GGA-PBEsol gives monoclinic PdNiGe2 [P2_1/m] (+1.5% (010) biaxial strain) a mean density of states in a window of roughly ±0.2 eV centred on E_F of 0.359 states/eV per atom, a strain energy of 2.676 meV atom⁻¹ and a direction-averaged in-plane stress σ_ip (positive for tension) of 1.563 GPa. SevenNet-0 (machine-learned potential) gives a nanosheet of SnSeTe a ΔE_f of -0.18 eV atom⁻¹.